Simulation summary

With HSE06 hybrid DFT, we obtain for Li$_{2}$LaSbO$_{4}$ [Imma, orthorhombic] a formation energy per atom of -2.13 eV/atom.

With HSE06 hybrid DFT, we obtain for CaMgSe$_{2}$ [Amm2, orthorhombic] a formation energy per atom of -1.71 eV/atom.

With MACE-MPA-0 (machine-learned potential), we obtain for SnC7 [P-43m] a formation energy per atom of 1.31 eV/atom.

With r2SCAN-L, we obtain for Ba$_{3}$SnN [P6$_{3}$/mmc, hexagonal] (remark: doubtful: it includes the strain energy of another functional's geometry) a formation energy per atom of -0.72 eV/atom.

With GGA-PBEsol, we obtain for Ta$_{3}$AsP$_{2}$ [P$\bar{6}$m2, hexagonal] a formation energy per atom of -0.89 eV/atom.

With OFR2, we obtain for C$_{2}$Sn$_{5}$Pb [Pmm2, orthorhombic] (remark: doubtful: it includes the strain energy of another functional's geometry) a formation energy per atom of 0.62 eV/atom.

Calculations on PtAg [P$\bar{3}$m1, trigonal] with PET-OMAD-S (machine-learned potential) yield a formation energy per atom of 0.01 eV/atom.

With PET-MAD-S 1.6+D3(BJ) (machine-learned potential), we obtain for ZrGeSeTe3 [Cmc21] a formation energy per atom of -0.71 eV/atom.